Computed values

formula, symmetry, method, energy separation of the spin-split valence bands [meV], linear-in-k valence-band spin-splitting parameter [eV Å], SOC-induced conduction-band spin splitting [meV], spin-splitting coefficient αCB [eV Å]
KS2F9, P-1, r2SCAN + spin-orbit coupling, 0.00, 0.00, 0.00, 0.00
RbTl2BSe3, P21/m, r2SCAN + spin-orbit coupling, 0.00, 0.00, 0.00, 0.00